Computed values

| compound | symmetry | method | in-plane electron mass [m_0] | me* (DOS) [m_0] | Nc at 300 K [per cm³] | energy separation to the next conduction band [eV] | effective hole mass [m_0] | in-plane hole mass [m_0] |
|---|---|---|---|---|---|---|---|---|
| Ge2SeS | Pmc21 | r²SCAN+rVV10 | 0.85 | 0.96 | 2.3e+19 | 0.07 | 1.0 | 1.2 |